{"formula": "MgHg3Se4", "sg": "Pm-3m", "xc": "WC", "remark": "doubtful: it includes the strain energy of another functional's geometry", "excess enthalpy over a mechanical mixture of Fm-3m MgSe and Fm-3m HgSe [meV atom⁻¹]": 21.26}